Compound, Case, Theory, Remark, Result
a-HfO2 slab with 6.7 surface OH per nm², "reaction O-H* + HfCp(OMe)3 → O-Hf(OMe)3* + CpH (HfCp(OMe)3 = (cyclopentadienyl)trimethoxohafnium), 1.19 nm² cell, gas at 10 Pa", transition-state theory on HSE06-D3(BJ)//r2SCAN+rVV10, r2SCAN+rVV10 missed its lab check on sticking probabilities; one patch of a glass that a learned potential made; with estimated vibrations, "log10(net TOF / s⁻¹) at 150 °C, without competing reactions 0.7; log10(net TOF / s⁻¹) at 250 °C, without competing reactions 3.1; log10(net TOF / s⁻¹) at 350 °C, without competing reactions 4.0; log10(net TOF / s⁻¹) at 450 °C, without competing reactions 3.7"
tetragonal-phase (P4mm) BaTiO3(001) with RuO2-terminated SrRuO3(001) top and bottom contacts shorted together, "21 cation planes thick, ending in BaO, cubic perovskite SrRuO3 strained to fit the film, abrupt single-domain model", r2SCAN+rVV10, "not checked against measurements; sensitive to spin; a band edge is near the Fermi level in r2SCAN+rVV10, so carriers may spill into the film", D at the film center 23.8 μC/cm2